Calculated properties

ZnSnO3 in #161 (-3.6% (0001) biaxial strain) was studied in rev-vdW-DF2, where its hole eff. mass (directional harmonic avg.) equals 1.729 mₑ, its strain energy equals 29.96 meV atom⁻¹ and its average in-plane stress (tensile positive) equals -12.52 GPa.

Within PBE, Rb2Sn2O3 in #166 (under biaxial strain of +1% in the (0001) plane, other dimensions fixed) (remark: doubtful: the differences between the cells may be largely numerical noise or rounding) is found to have a hole eff. mass (directional harmonic avg.) of 0.261 mₑ.